DFT results

Q: What does PET-OMat-S (machine-learned potential) give for Co2Al13Zn (Amm2) (remark: doubtful: it relaxed to a cell whose proportions differ from the given one's by over 8%; without LO-TO splitting)?
A: The top zone-centre optical mode is 382 cm-1.

Q: What does PET-OMat-S (machine-learned potential) give for Pd2GeSi (P21) (remark: without LO-TO splitting)?
A: The top zone-centre optical mode is 304 cm-1.

Task: estimate the SevenNet-0 (machine-learned potential) result for Ga2Al3As4Bi (R3m) (remark: without LO-TO splitting).
Answer: top zone-centre optical mode 303 cm-1

Q: What does SevenNet-0 (machine-learned potential) give for Nb4Cr4CN3 (Amm2) (remark: without LO-TO splitting)?
A: The top zone-centre optical mode is 597 cm-1.

Task: estimate the rigid-ion Morse (force field) result for SnSiO4 (Cmmm) (+0.5% biaxial strain in the (010) plane) (remark: without LO-TO splitting).
Answer: top zone-centre optical mode 930 cm-1

Q: What does PBE give for SnSiC2 (P-4m2) (remark: without LO-TO splitting)?
A: The top zone-centre optical mode is 680 cm-1.

Q: What does PBEsol give for Zn2SSe (P3m1) (+4.5% biaxial strain in the (0001) plane) (remark: without LO-TO splitting)?
A: The top zone-centre optical mode is 319 cm-1.

Q: What does PBE give for an ultrathin sheet of GaS (uniaxially strained in-plane by +1.6%, normal to a shortest lattice vector) (remark: without LO-TO splitting)?
A: The top zone-centre optical mode is 344 cm-1.

Q: What does optB88-vdW give for PtCd2Zn (P4/mmm) (remark: without LO-TO splitting)?
A: The top zone-centre optical mode is 190 cm-1.

Q: What does PET-MAD-S 1.6 (machine-learned potential) give for TaWPt2Te8 (P2/m) (remark: without LO-TO splitting)?
A: The top zone-centre optical mode is 185 cm-1.

Task: estimate the PET-OMat-S (machine-learned potential) result for CoW2Ge3Si3 (I4mm) (remark: without LO-TO splitting).
Answer: top zone-centre optical mode 391 cm-1

Task: estimate the PET-OMAD-S (machine-learned potential) result for Si5C4Ge (P3m1) (remark: without LO-TO splitting).
Answer: top zone-centre optical mode 872 cm-1

Q: What does PET-OMAD-S (machine-learned potential) give for Ca3CdO4 (Cmmm) (uniaxial strain ∥ [100]: -0.5%) (remark: without LO-TO splitting)?
A: The top zone-centre optical mode is 458 cm-1.

Task: estimate the SCAN result for a sheet of MoSe2 (+1% uniaxial strain along a shortest lattice vector) (remark: without LO-TO splitting).
Answer: top zone-centre optical mode 353 cm-1

Q: What does SevenNet-l3i5 (machine-learned potential) give for In5Sc3N8 (P222) (remark: without LO-TO splitting)?
A: The top zone-centre optical mode is 592 cm-1.

Task: estimate the PBE result for antifluorite Rb2O (Fm-3m) (remark: without LO-TO splitting).
Answer: top zone-centre optical mode 158 cm-1